Task: estimate the DFT-PBEsol result for the cesium silver tantalum sulfide Cs2AgTaS4 in Fddd, orthorhombic (under uniaxial strain of +1.5% in the [100] direction).
Answer: longest S–X distance (X = first-shell neighbor) 2.527 Å and strain averaged over the two transverse directions -0.373 %